Simulation summary

Task: estimate the optB88-vdW//rev-vdW-DF2 result for the reaction HI* → H* + I* on Mo(110) precovered with 2.7 CH2CHCH2 per nm² (1.12 nm² cell) (remark: the same calculation in rev-vdW-DF2 missed its lab check on clean surfaces' barriers; the clean surface was searched harder than the layer; the clean surface's value is doubtful).
Answer: transition-state destabilization relative to the clean surface, both energies referenced to the gas (positive = less stable) 0.36 eV

Q: What does optB88-vdW//rev-vdW-DF2 give for HCOOH* dissociation to COOH* and H* on the Rh(211) surface with 1.7 preadsorbed EtCp ligands per nm² (periodic surface cell of 1.78 square nanometres) (remark: the same calculation in rev-vdW-DF2 missed its lab check on clean surfaces' barriers; the clean surface's cell may differ in width)?
A: The transition-state destabilization relative to the clean surface, both energies referenced to the gas (positive = less stable) is -0.02 eV.

Task: estimate the RPBE//rev-vdW-DF2 result for the reaction HCOOH* → COOH* + H* on Ru(0001) precovered with 1.3 (Cp) per nm² (1.59 nm² cell) (remark: the clean surface's cell may differ in width).
Answer: transition-state destabilization relative to the clean surface, both energies referenced to the gas (positive = less stable) 0.13 eV